{"formula": "rhombohedral zinc tin diphosphide", "sg": "R3m, No. 160", "xc": "DFT-r2SCAN", "formation enthalpy [eV per atom]": -0.22, "experimental value": "ZnSnP2 (I-42d): formation enthalpy -86.6 kJ/mol"}
{"formula": "monoclinic cadmium metatantalate", "sg": "C2/m, No. 12", "xc": "AM05", "remark": "doubtful: it includes the strain energy of another functional's geometry", "formation enthalpy [eV per atom]": -2.41}
{"formula": "tetragonal B3As2Sb", "sg": "P-4m2, No. 115", "xc": "SCAN", "remark": "doubtful: it includes the strain energy of another functional's geometry", "formation enthalpy [eV per atom]": 0.11}
{"formula": "K2HgSe", "sg": "Fm-3m", "xc": "SevenNet-0 (machine-learned potential)", "formation enthalpy [eV per atom]": -0.76}
{"formula": "rhombohedral GaCoBa2", "sg": "R3m, No. 160", "xc": "PET-OMat-S (machine-learned potential)", "formation enthalpy [eV per atom]": -0.08}
{"formula": "BaZnOTe", "sg": "P63mc", "xc": "DFT-r2SCAN", "formation enthalpy [eV per atom]": -1.86}
{"formula": "Nb2Ru6B", "sg": "Fm-3m", "xc": "WC", "formation enthalpy [eV per atom]": -0.29}
{"formula": "tetragonal GaCd2CuTe4", "sg": "I-4, No. 82", "xc": "DFT-PBEsol", "formation enthalpy [eV per atom]": -0.30}
{"formula": "tetragonal ZnLi2GeSe4", "sg": "I-42m, No. 121", "xc": "PET-MAD-S 1.6 (machine-learned potential)", "formation enthalpy [eV per atom]": -0.90}
{"formula": "orthorhombic boron monoselenide", "sg": "Fmm2, No. 42", "xc": "RPA@r²SCAN", "formation enthalpy [eV per atom]": -0.27}
{"formula": "trigonal InSrGeH", "sg": "P3m1, No. 156", "xc": "DFT-HSE06", "formation enthalpy [eV per atom]": -0.43}
{"formula": "rhombohedral Cd4ZnS2Te3", "sg": "R3m, No. 160", "xc": "DFT-HSE06", "formation enthalpy [eV per atom]": -0.65}
{"formula": "Rb2TaNbS6", "sg": "Imm2", "xc": "WC", "remark": "doubtful: it includes the strain energy of another functional's geometry", "formation enthalpy [eV per atom]": -1.03}
{"formula": "CuIrS2", "sg": "P21/m", "xc": "DFT-PBEsol", "formation enthalpy [eV per atom]": -0.32}
{"formula": "tetragonal ZnPd2Hf3", "sg": "P4mm, No. 99", "xc": "DFT-HSE06", "remark": "doubtful: it includes the strain energy of another functional's geometry", "formation enthalpy [eV per atom]": -0.56}
{"formula": "LaNiSb", "sg": "F-43m", "xc": "DFT-r2SCAN", "formation enthalpy [eV per atom]": -0.95}
{"formula": "rhombohedral ordered In0.6Ga0.4Sb", "sg": "R3m, No. 160", "xc": "SG4", "remark": "doubtful: it includes the strain energy of another functional's geometry", "formation enthalpy [eV per atom]": -0.02}
{"formula": "tetragonal PbZr2AsTe2", "sg": "P-4m2, No. 115", "xc": "HSE06+D3(BJ)", "formation enthalpy [eV per atom]": -0.88}
{"formula": "orthorhombic Zr3ZnN", "sg": "Pmmm, No. 47", "xc": "DFT-r2SCAN", "formation enthalpy [eV per atom]": -0.86}
{"formula": "cubic ZnAuGe", "sg": "F-43m, No. 216", "xc": "DFT-PBEsol", "formation enthalpy [eV per atom]": -0.09}
{"formula": "tetragonal Pb2ZnMgAs4", "sg": "I-4, No. 82", "xc": "DFT-HSE06", "formation enthalpy [eV per atom]": -0.17}
{"formula": "rock-salt scandium monoselenide", "sg": "Fm-3m, No. 225", "xc": "DFT-HSE06", "remark": "doubtful: it includes the strain energy of another functional's geometry", "formation enthalpy [eV per atom]": -1.74}
{"formula": "hexagonal SnInCu", "sg": "P63mc, No. 186", "xc": "mBEEF", "remark": "doubtful: it includes the strain energy of another functional's geometry", "formation enthalpy [eV per atom]": 0.02}
{"formula": "monoclinic In2Sb2Te3SSe2", "sg": "Pm, No. 6", "xc": "PBEsol+D3(BJ)", "remark": "doubtful: it includes the strain energy of another functional's geometry", "formation enthalpy [eV per atom]": -0.08}